reaction Ru(cymene)(chd)* → Ru(cyclo[CH2CHCHCHCHCH])(cymene)* + H* on Ru(10-15) precovered with 5.9 O per nm², 1.69 nm² cell, chd: 1,3-cyclohexadiene, cymene: p-cymene
functional: rev-vdW-DF2
remark: this method missed its lab check on clean surfaces' barriers; the barrier may be far too high, as the path may not begin at the reactant's lowest pose; the layer rearranges into a higher form than its reference, and a lower one may exist; the search may have missed a lower arrangement of the layer
transition-state level on the energy profile, with the gas-phase reactant as zero: -2.56 eV